Calculated properties

When the etch step (*O)3Si(OH) + HF(g) + NH3(g) → (*O)2SiF(OH) + *OH + NH3(g) (HF breaking the Si-O back bond, with NH3 as the proton's relay) on hydroxylated α-cristobalite SiO₂(101) with 4.9 single silanols per nm² (in-plane supercell area: 1.63 nm2) is calculated with ωB97M-V//r2SCAN+rVV10 with a CCSD(T) cluster correction (remark: not checked against measurements; a better way to the gas may need less; the product is barely a minimum), the desorption energy of the gaseous product is 0.54 eV.